Simulation summary

| Crystal | System | Theory | Remark | Result |
|---|---|---|---|---|
| amorphous SiO2 with an areal OH density of 4.1 groups/nm² | reaction O-H* + O-SiI3* → (O)2SiI2* + HI (later ligand exchange; following O-H* + SiI4 → O-SiI3* + HI; the grafted Si is bonded to one O of the surface), 1.45 nm² cell | r2SCAN+rVV10 | not checked against measurements; one patch of a glass that a learned potential made | ΔE_rxn (separated products) 0.39 eV; reaction energy, final state = products on the surface before desorption 0.06 eV; energy of desorption of the gaseous product 0.33 eV |
| reaction of adsorbed Ir(acac) with adsorbed H to give adsorbed Ir and adsorbed Hacac on Ir(100) | Hacac: acetylacetone (enol), acac: acetylacetonate | optB88-vdW//rev-vdW-DF2 | this method puts whole depositions too far uphill | reaction energy with each species adsorbed separately 0.20 eV |
| hydrogenated amorphous silicon carbide (a-SiC:H, 42 at.% H, Si40C44H60 cell) | reaction Si-C + CH3OH → Si-OCH3 + H-C of one molecule with one Si-C bond, at one 1.88 Å bond picked as typical, with the attacked Si bonded to 3 C and 1 Si, and the leaving C to 2 H and 2 Si at angles of 101°, 113° and 116° to the bond | r2SCAN+rVV10 | this method missed its lab check on reaction energies; the glass is a bond-switching model | E(product) − E(empty glass) − E(free molecule) 0.32 eV |
| fluorinated bixbyite Y2O3(111) slab with a bridging F surface density of 3.1 nm⁻² | etch step *YF + HF(g) → *YF-F + H (on 1 O), where F is shared with Y and Y (HF splitting its H-F bond), at a site with one Y that starts bonded to O at 2.21, O at 2.27, O at 2.30, O at 2.32, O at 2.34 and F at 2.40 Å, 1.94 nm² cell | r2SCAN+rVV10 | not checked against measurements | energy of reaction (infinitely separated reactants to product) -1.73 eV |
| reaction AlH(N(CH3)2)2* → Al(N(CH3)2)2* + H* on Al/Cu-terminated θ-CuAl2(101) | - | optB88-vdW//rev-vdW-DF2 | this method puts whole depositions too far uphill | reaction energy with each species adsorbed separately 0.32 eV |
| SiH2I2* dissociation to SiH2I* + I* on the (110) face of Si-terminated Mo3Si carrying 3.7 PF3 per nm² | 1.35 nm² cell | optB88-vdW//rev-vdW-DF2 | not checked against measurements; the layer rearranges into a higher form than its reference, and a lower one may exist | reaction energy with each species adsorbed separately -0.55 eV |
| reaction of adsorbed Mo(NH3)Br to form adsorbed Mo(HBr)(NH2) at the molybdenum/nitrogen-terminated (001) face of beta-phase Mo2N | - | rev-vdW-DF2 | this method puts whole depositions too far uphill | reaction energy with each species adsorbed separately 1.55 eV |
| the reaction Co(cyclo[CCHCHCHCH])(CO)2* → Co(CO)2* + cyclo[CCHCHCHCH]* on Co/Si-terminated CoSi2(110) | - | RPBE//rev-vdW-DF2 | this method puts whole depositions too far uphill | reaction energy with each species adsorbed separately 0.00 eV |
| the reaction CH3CH2I* → CH3CHI* + H* on Mo(110) precovered with 5.3 I per nm² | 1.12 nm² cell | rev-vdW-DF2 | not checked against measurements; the layer rearranges into a higher form than its reference, and a lower one may exist | reaction energy with each species adsorbed separately 0.47 eV |
| the reaction SiH3CH3* → CH3* + SiH3* on Ni/Si-terminated NiSi(111) precovered with 6.9 Cl per nm² | 1.16 nm² cell | optB88-vdW//rev-vdW-DF2 | not checked against measurements; the layer rearranges into a higher form than its reference, and a lower one may exist | reaction energy with each species adsorbed separately 0.03 eV |
| reaction HfCp(NH)Cl2* → HfCpNCl2* + H* on Hf/N-terminated HfN(100) | - | rev-vdW-DF2 | this method puts whole depositions too far uphill | reaction energy with each species adsorbed separately 0.49 eV |
| CH3CH2CH2CH3* dissociation to CH3CH2CH2CH2* + H* over Si-terminated TiSi(210) (lattice constants b < c < a) | - | r2SCAN+rVV10//rev-vdW-DF2 | not checked against measurements | reaction energy with each species adsorbed separately 0.42 eV |
| dissociation of adsorbed CH2NH2 into CH2NH* and H* on Al-terminated NiAl(100) | - | rev-vdW-DF2 | not checked against measurements | reaction energy with each species adsorbed separately -0.46 eV |
| phosphosilicate glass with one P to eight Si (modelled as Si32P4O74) | reaction P=O + H2 → P(H)-OH of one molecule with one P=O bond, lowest found in a search over such bonds | rev-vdW-DF2 on r2SCAN+rVV10 geometries | the same calculation in r2SCAN+rVV10 missed its lab check on reaction energies; the glass is a bond-switching model | E(product) − E(empty glass) − E(free molecule) 0.52 eV |
| reaction Ru(acac)2(CO)2* → Ru(acac)(CO)2* + acac* on Ru(10-11) | acac: acetylacetonate | rev-vdW-DF2 | this method puts whole depositions too far uphill | reaction energy with each species adsorbed separately -1.28 eV |
| Ge(110), with one H on each top Ge atom | etch step (*Ge)(*GeH)GeI2 + I2(g) → (*Ge)GeI3 + *GeHI (I2 breaking the Ge-Ge chain bond; once the site has reacted with 1 HI), 1.36 nm² cell | rev-vdW-DF2//r2SCAN+rVV10 | not checked against measurements; other bonds change too | product energy with respect to the separated reactants -1.54 eV |
| reaction ZrCpCl* → ZrCl* + (Cp)* on Al-terminated D023-ZrAl3(110) | - | optB88-vdW//rev-vdW-DF2 | this method puts whole depositions too far uphill | reaction energy with each species adsorbed separately 1.08 eV |
| vitreous Al2SiO5 | reaction Al-O + NH3 → Al-NH2 + H-O of one molecule with one Al-O bond, lowest found in a search over such bonds | PBE0-D3(BJ) on r2SCAN+rVV10 geometries | the same calculation in r2SCAN+rVV10 missed its lab check on reaction energies; a learned potential made the glass; the search is unsure in glasses with a metal; the attacked bond doesn't fully break | E(product) − E(empty glass) − E(free molecule) -1.28 eV |
| vitreous SnO2 | reaction Sn-O + CH3OH → Sn-OCH3 + H-O of one molecule with one Sn-O bond, at one 2.11 Å bond picked as typical, with the attacked Sn bonded to 6 O, and the leaving O to 3 Sn at angles of 104° and 104° to the bond | PBE0-D3(BJ) on r2SCAN+rVV10 geometries | the same calculation in r2SCAN+rVV10 missed its lab check on reaction energies; a learned potential made the glass; other bonds change too; the search is unsure in glasses with a metal; the molecule falls apart with no barrier; includes a lasting rearrangement of the glass | E(product) − E(empty glass) − E(free molecule) 3.35 eV |
| Re(0001) with 3.8×10¹⁴ O/cm² on its terrace | etch step *ReO2 + *O → ReO3(g) (the Re is an adatom, and takes O from the terrace), 1.05 nm² cell | r2SCAN+rVV10 | not checked against measurements | ΔE_r for forming the adsorbed products, before they desorb 0.74 eV; reaction energy to the adsorbed product in its most stable configuration found 0.50 eV |
| CH2CCH* → CHCCH* + H* on Rh(100) | - | rev-vdW-DF2 | not checked against measurements | reaction energy with each species adsorbed separately 0.21 eV |
| H-Si(110) surface with each top Si atom singly terminated | etch step (*Si)(*SiH)2SiH + Cl2(g) → (*SiH)2SiHCl + *SiCl (Cl2 breaking the Si-Si back bond), 1.25 nm² cell | HSE06-D3(BJ)//r2SCAN+rVV10 | not checked against measurements | energy of reaction (infinitely separated reactants to product) -2.43 eV |
| (110) face of GaAs with no preadsorbed species | etch step (*As)2(*AsH)GaF → the surface without it + GaF(g) (GaF leaving; once the site has reacted with 1 HF), 1.35 nm² cell | rev-vdW-DF2//r2SCAN+rVV10 | not checked against measurements | ΔE_rxn (to separated products) 1.99 eV; desorption energy E_des of the volatile product 0.78 eV |
| GaSb (110) surface, otherwise clean | reaction C2H5* + H* → C2H6(g) (recombinative desorption) at two bonded surface atoms (Ga-C2H5 and Sb-H), 1.58 nm² cell | ωB97M-V//r2SCAN+rVV10 | not checked against measurements | ΔE_rxn (separated products) -0.23 eV; reaction energy, final state = products on the surface before desorption -0.54 eV; energy of desorption of the gaseous product 0.31 eV |